DFT results

## O vacancy near the interface of nitrided SiO2 on Si(001), 1.1 Å into the Si from interface 1, total charge 0, reaction: Si-Si + H2 → Si-H + H-Si
r2SCAN + transition-state theory with a kT/h prefactor results
remark: one path at one site in one model; not checked against measurements
log10(k_f/s⁻¹) with zero-point energy correction at 125 °C: -8.8
log10(k_f/s⁻¹) with zero-point energy correction at 400 °C: 0.3
log10(k_rev/s⁻¹) with zero-point energy correction at 125 °C: -5.9
log10(k_rev/s⁻¹) with zero-point energy correction at 400 °C: 2.0

## polar orthorhombic ZrO₂ whose cation sites are 6.25% Y and 3.12% Ge, with 1.56% of the O sites vacant to compensate, zero pressure, one Zr₂₉Y₂GeO₆₃ SQS
r2SCAN+rVV10 results
effective CN of O: 3.2
mean bond length around O: 2.125 Å

## hydroxylated monoclinic HfO2(-111), with 2.3 terminal OH and 2.3 bridging OH per nm², surface Hf atom (bonded to 6 O, and to N of the adsorbate; 1.6 Å below the adsorbate-free surface's top heavy atom) beside intact adsorbed (3-aminopropyl)triethoxysilane, coverage 0.76 per nm²
PBEsol ΔSCF on r2SCAN+rVV10 geometries results
remark: its lab check passed, but had no case like this; partly dissociated, with a bond stretched by over 18%; its calibration, in a metal, may not carry over; a bond of the surface opens; less sure for a transition metal in a compound
Hf 4f7/2 core ionization energy (relative to the vacuum level of the surface with no adsorbate, calibrated using one experimental peak): 21.04 eV

## neutral K atom interacting with a neutral Sn atom in vacuum, lowest-energy state found, zero impact parameter, as a function of c.m. collision energy
scalar-relativistic CCSD(T) results
remark: not checked against measurements
internuclear separation at closest approach for E = 1000 eV: 0.599 Å
internuclear separation at closest approach for E = 3000 eV: 0.4053 Å

## protolytic cleavage of a ligand from NbCl₅ by CH₃CH(CH₃)OH yielding Nb(CH₃CH(CH₃)O)Cl₄ and HCl in the gas phase
transition-state theory with Eckart tunneling on ωB97M-V//ωB97X-D3(BJ) results
remark: this method missed its lab check on rates; overstated, as the saddle lies below the reactants
log10 k_HPL at 100 °C (k in cm³/molecule/s): -13.7
log10 k_HPL at 200 °C (k in cm³/molecule/s): -14.0
log10 k_HPL at 300 °C (k in cm³/molecule/s): -14.2
log10 k_HPL at 400 °C (k in cm³/molecule/s): -14.3

## an isolated pair of neutral Sn atoms, lowest electronic state found, spin-unrestricted
scalar-relativistic r2SCAN results
remark: spin-contaminated, so the true ground state's may differ
N↑ − N↓ at 0.9 Å separation: 0.00

## gas-phase EI fragmentation pathway MoO₂ClBr + e⁻ → MoO₂Cl + Br⁺ + 2e⁻
PBE0-D3(BJ)//ωB97X-D3(BJ) results
remark: not checked against measurements
thermochemical threshold E_th(0 K): 15.36 eV

## oxidation of the Si–Si bond in the silicon cluster model SiH₂(OH)–Si(SiH₃)₃ by aqueous peracetic acid, multistep oxidation in 1 M etchant with 3 extra explicit solvent waters
PBE0-D3(BJ)/SMD//B3LYP-D4 results
remark: this method missed its lab check
ΔG of the reactant complex vs. separated reactants (25 °C): 18.2 kJ/mol
free energy ΔG of the reaction intermediate referenced to infinitely separated reactants (adduct, 25 °C): 63.7 kJ/mol
ΔG‡ of TS2 measured from the separated reactants at 25 °C (Si–O formation with Si–Si and O–O scission): 67.7 kJ/mol
Gibbs free energy of the product complex relative to the separated reactants at 25 °C: -465.1 kJ/mol

## gas-phase silylation Ni(tmeda)Cl2 + Si2H6 → Ni(tmeda)(SiH3)Cl + SiH3Cl, tmeda: tetramethylethylenediamine
r2SCAN-D4//ωB97X-D3(BJ) results
remark: not checked against measurements
transition-state enthalpy relative to the separated reactants at 298 K for the triplet pathway: 91.3 kJ/mol

## amorphous gallium zinc oxide with an atomic Ga:Zn ratio of 1:1, Ga atom (bonded to 4 O at 1.83 to 1.87 Å) (the lower in coupling of 2 such), quenched structure 1, no defects
LAK on r2SCAN geometries results
remark: such values missed their lab check; a learned potential made the glass
⁷¹Ga quadrupole coupling constant (C_Q): -14.0 MHz

## reaction RuO₂I(g) + e⁻ → RuO₂⁺(g) + I(g) + 2e⁻
ωB97M-V//ωB97X-D3(BJ) results
remark: not checked against measurements; includes a large, rough spin-orbit shift
thermochemical threshold E_th(0 K): 11.95 eV

## amorphous SiO2 with one OH group to six Si (modelled as Si36O75H6), reaction Si-OH + HCl → Si-Cl + H2O of one molecule with one Si-OH bond, at one 1.62 Å bond picked for a low product, with the attacked Si bonded to 4 O, and the leaving O to 1 H and 1 Si at an angle of 124° to the bond
transition-state theory on r2SCAN+rVV10 results
remark: not checked against measurements; the glass is a bond-switching model; may be several orders of magnitude too high; no tunnelling or back reaction
decadic logarithm of the rate coefficient in s⁻¹ for a molecule in the site neighbouring the bond at 25 °C: -6.5
log₁₀ k_eff (effective rate per bond in s⁻¹, equilibrium with 1 bar gas, 25 °C): -9.9

## amorphous SiO₂ surface bearing 4.1 OH groups per nm², reaction Mo(cht)(CO)3 → Mo(cht)(CO)2* + CO (Mo(cht)(CO)3 = tricarbonyl(cycloheptatriene)molybdenum) at a full inhibitor layer of acetic acid (bound by AcOH + OH* → C2H3O2* + H2O; 3.4 per nm²), surface cell area 1.45 nm²
r2SCAN+rVV10 results
remark: not checked against measurements; a spectator ligand has slipped on or left its metal; one patch of a glass that a learned potential made; the slab has a lower form
energy change of reaction from isolated reactants to adsorbed products: 1.56 eV

## WF₆(ads) on β-Si₃N₄(0001), surface termination 6.0 NH₂/nm² + 6.0 NH/nm², molecular adsorbate, areal density 0.67 nm⁻²
r2SCAN+rVV10 results
remark: not checked against measurements
electronic adsorption energy ΔE_ads, exothermic negative: -1.04 eV

## the aqueous cleavage of the Si-O bond of Si(OH)2-O in the ring Si(OH)2O(Si(OH)2O) (a cluster model of strained SiO2) by H3PO4, 3 further explicit waters, etchant at 1 mol/L, an alternative to the lowest path found, associative path
ωB97M-V/C-PCM//B3LYP-D4 results
remark: this method missed its lab check; a structure keeps a stray imaginary mode
Gibbs free energy barrier at 25 °C (largest rise from the reactants or any preceding minimum): 16.3 kJ/mol

## amorphous form of InGaZnO₄, Ga atom (with a share of the trapped electrons; neighbours O at 1.86, 1.89 and 1.91 Å; nearest metal Ga at 2.71 Å; 1.53 Å from the defect) at an O vacancy (charge 0; the missing O was bonded to 1 In, 2 Ga and 1 Zn; nearest metals Ga at 1.5 Å, Ga at 1.7 Å, Zn at 2.2 Å, In at 2.4 Å and Ga at 3.5 Å)
r2SCAN ΔSCF results
remark: not checked against measurements; a learned potential made the glass
Ga 2p chemical shift in binding energy, referenced to the average of all Ga sites in the defect-free film: -0.51 eV

## hexagonal close-packed Ti, Ge-vacancy complex (V(Ti)–Ge(Ti)), in the lowest-energy configuration along its migration path
r²SCAN results
remark: a rival form or path lies close; the same calculation in PBEsol missed its lab check
trace of the relaxation volume tensor: -10.9 Å³

## alpha-Al2O3 (space group R-3c), V on Al's site, charge -1, 3 unpaired electrons, no free-carrier scattering, 1e20 defects/cm³
PBEsol (partly with r2SCAN force constants) + T-matrix and Boltzmann transport results
remark: the same calculation in r2SCAN missed its lab check on dopants that give free carriers; the defect's scattering is probably a little low; leaves out scattering by the defect's spin or reorientation
lattice thermal conductivity perpendicular to the c axis at room temperature: 32.0 W/m·K
lattice contribution to the thermal conductivity in the c direction at room temperature: 32.0 W/m·K

## surface step CH₂C(CH₂)CCH(ads) → CH₂C(CH)CCH(ads) + H(ads) on CsCl-structured RuSi(110) with mixed Ru/Si termination
optB88-vdW//rev-vdW-DF2 results
remark: the same calculation in rev-vdW-DF2 missed its lab check
forward activation barrier from the adsorbed reactant: 0.94 eV

## the gas-phase dissociative ionization e⁻ + Rh(CO)4 → Rh(CO)3⁺ + CO + 2 e⁻
r2SCAN-D4//ωB97X-D3(BJ) results
remark: not checked against measurements
thermochemical threshold E_th(0 K): 8.91 eV

## TiN(111), with a full layer of O in the places of the next N, and H on one O in three, O atom (bonded to Mo, and to Ti of the surface; accepting an H bond from O) of intact adsorbed MoOCl4, coverage 1.08 per nm²
r2SCAN ΔSCF on r2SCAN+rVV10 geometries results
remark: not checked against measurements; an idealized termination; a bond of the surface opens
chemical shift of the oxygen 1s binding energy relative to oxygen bonded to molybdenum in MoOCl₄ vapour, corrected by adding the work function of the adsorbate-free surface: -5.49 eV
O 1s CLS in the initial-state approximation, relative to O bonded to Mo in gas-phase MoOCl₄, after addition of the adsorbate-free slab's work function: -3.45 eV
final-state term of ΔBE(O 1s) vs. O bonded to Mo in gas-phase MoOCl₄, after adding the work function Φ of the adsorbate-free surface: -2.04 eV

## gaseous SnEtCl⁺, doublet, cation of: chloro(ethyl)tin
ωB97X-D3(BJ) results
Hirshfeld charge on Sn: 0.79 e
sum of Hirshfeld atomic charges over the CH2CH3 ligand: 0.30 e
Hirshfeld charge on Cl: -0.09 e
unpaired spin population on tin from Hirshfeld analysis: 0.36
Hirshfeld spin density on the ethyl group: 0.59
unpaired spin population on chlorine from Hirshfeld analysis: 0.05

## Si DB (Si_3 back-bonded) near SiO₂/Si₀.₇₅Ge₀.₂₅(001), with Si₀.₇₅Ge₀.₂₅ strained to Si, 0.8 Å into the Si0.75Ge0.25 from interface 2, total charge 0, reaction: Si-H + H′2 → Si-H′ + HH′
HSE06 results
remark: one path at one site in one model; this method missed its lab check
forward activation energy: 2.46 eV
E_TS − E_FS: 2.46 eV
reaction energy: 0.00 eV

## reaction CH₃CO(g) + e⁻ → CO(g) + CH₃⁺(g) + 2e⁻, parent molecule: acetyl radical
ωB97M-V//ωB97X-D3(BJ) results
remark: not checked against measurements
thermochemical threshold E_th(0 K): 10.19 eV

## Al(111) + 7.3 Br/nm² (adsorbed on the bare surface), reaction Br(g) → Br(surface), 0.83 nm² supercell
RPBE//r2SCAN+rVV10 results
remark: r2SCAN+rVV10 missed its lab check; a rebuilt layer, which a real surface needn't reach
coverage-averaged reaction energy, 0 → this coverage: -2.57 eV

## a-InGaZnO (In:Ga:Zn = 4:1:1), O atom (bonded to 3 In and 1 Ga at 2.05 to 2.30 Å), quenched structure 4, no defects
r2SCAN with semicore states results
remark: such values missed their lab check; a learned potential made the glass
oxygen-17 quadrupolar coupling C_Q: 2.33 MHz

## neutral In atom interacting with a neutral Cs atom in vacuum, lowest state found, referenced to the free atoms
scalar-relativistic CCSD(T) results
remark: not checked against measurements
interaction potential at an internuclear distance of 1 Å: 313.1 eV
interaction potential at an internuclear distance of 1.1 Å: 203.5 eV
interaction potential at an internuclear distance of 1.2 Å: 135.7 eV
interaction potential at an internuclear distance of 1.3 Å: 92.80 eV
interaction potential at an internuclear distance of 1.4 Å: 64.74 eV
interaction potential at an internuclear distance of 1.5 Å: 45.80 eV

## vapor-phase elimination of atomic H from CH₃F to give CH₂F
ωB97M-V//ωB97X-D3(BJ) results
remark: not checked against measurements
0 K bond dissociation energy: 4.27 eV

## gaseous FeF2(CO)4⁺, sextet, cation of: tetracarbonyldifluoroiron
PBE0-D3(BJ)//ωB97X-D3(BJ) results
remark: a ground state's spin is unsure
electronic spin-splitting energy, E(S = 1/2) − E(S = 5/2): 0.32 eV

## Si2Cl6 adsorbed on bare NiAl(110), coverage 1.08 per nm², intact
r2SCAN+rVV10 results
remark: at best metastable, as a reacted form is lower in r2SCAN+rVV10
Bader net charge on the adsorbed molecule or its fragments: -0.07 e
Δφ upon adsorption: -0.23 eV

## non-crystalline Pd₇₈Cu₆Si₁₆, spin polarization off, neighbour list from summed covalent radii with a 0.45 Å margin
r²SCAN results
remark: a learned potential made the glass
average first-shell Cu-Cu distance: 2.59 Å
average first-shell Cu-Pd distance: 2.69 Å
average first-shell Pd-Pd distance: 2.85 Å
average first-shell Cu-Si distance: 2.59 Å
average first-shell Pd-Si distance: 2.46 Å

## the second transition state in the aqueous oxidation of the Ge-Si bond of GeH2(SiH3)-SiH3 (a cluster model of SiGe) by H2O2 with F⁻, 3 further explicit waters, etchant at 1 mol/L, its parts already together, multistep oxidation; at this point: Ge-Si breaks
B3LYP-D4/C-PCM results
length of the Ge–Si bond to the leaving group: 3.913 Å
magnitude of the imaginary vibrational frequency: 43 cm⁻¹